Calculations on the aqueous species Cu(C2H2N3)(H2O)5⁺ (octahedral, doublet, ligand bound by 1 ring N; ligand, in any protonation state: 1,2,4-triazole) with B3LYP-D4/C-PCM with 12 explicit outer waters yield a mean bond length from Cu to the ligand's ring N of 1.970 Å, a mean bond length from Cu to water of 2.203 Å, a number of hydrogen bonds donated to the outer waters of 8 and a number of hydrogen bonds accepted from the outer waters of 5.